Task: estimate the transition-state theory on HSE06-D3(BJ)//r²SCAN+rVV10 result for the reaction [C6H6N]* + Hf(OiPr)4 → OiPr* + [C6H6N]Hf(OiPr)3 (Hf(OiPr)4 = tetraisopropoxohafnium) at a full inhibitor layer of aniline (bound by aniline + OH* → C6H6N* + H2O; 4.2 per nm²) on amorphous HfO2 surface bearing 6.7 OH groups per nm² (1.19 nm² surface unit cell, gas-phase pressure of 10 Pa) (remark: not checked against measurements; one patch of a glass that a learned potential made; the separated products may be too high; with estimated vibrations).
Answer: Arrhenius activation energy of desorption of the gaseous product (250 °C) 1.07 eV and log10 of the rate constant of desorption of the gaseous product in s⁻¹ (250 °C) 10.0

Q: What does r²SCAN+rVV10 give for Mo(C6H6)2 adsorbed on a full inhibitor layer of butanethiol (bound by BuSH → C4H9S* + ½ H2; 6.1 per nm²) on W (110), bare (1.48 nm² supercell)?
A: The shortest distance from the molecule's H to an inhibitor's H is 2.27 Å, the height of the precursor's Mo above the undisturbed layer's top heavy atom is 3.6 Å and the net Bader charge of the adsorbed molecule is 0.01 e.

Q: What does transition-state theory on r²SCAN+rVV10 give for the reaction MoCl5 → MoCl4* + Cl* at a full inhibitor layer of methanesulfonic acid (bound by MeSO3H → CH3SO3* + ½ H2; 5.6 per nm²), less one molecule per cell, on clean (100) surface of TiN (1.78 nm² surface unit cell, gas-phase pressure of 10 Pa) (remark: not checked against measurements; each molecule is taken to wait as the bound ion; from a constrained structure, not a true saddle; the adsorbed precursor is ionized, so this holds only at about one per cell; with estimated vibrations)?
A: The Arrhenius activation energy of the reaction from the adsorbed state (400 °C) is 0.41 eV, the log10 of the prefactor of the reaction from the adsorbed state in s⁻¹ (400 °C) is 10.8, the log10 of the rate constant of the reaction from the adsorbed state in s⁻¹ (400 °C) is 7.7 and the log10 of the forward rate per site in s⁻¹, ignoring the reverse reaction (400 °C) is 4.1.

Q: What does transition-state theory on optB88-vdW//r²SCAN+rVV10 give for the reaction O-H* + Ru(EtCp)2 → O-Ru(EtCp)* + EtCpH (Ru(EtCp)2 = bis(ethylcyclopentadienyl)ruthenium) at a full inhibitor layer of phenylphosphonic acid (bound by PhPO3H2 + OH* → PC6H6O3* + H2O; 3.4 per nm²) on amorphous SiO2 surface bearing 4.1 OH groups per nm² (1.45 nm² surface unit cell, gas-phase pressure of 10 Pa) (remark: not checked against measurements; a structure isn't fully relaxed; from a constrained structure, not a true saddle; one patch of a glass that a learned potential made; the final products' energy is unknown; the slab has a lower form; with estimated vibrations)?
A: The log10 of the net rate per site in s⁻¹, ignoring competing reactions (150 °C) is -113.9, the log10 of the net rate per site in s⁻¹, ignoring competing reactions (250 °C) is -92.8 and the log10 of the net rate per site in s⁻¹, ignoring competing reactions (350 °C) is -78.4.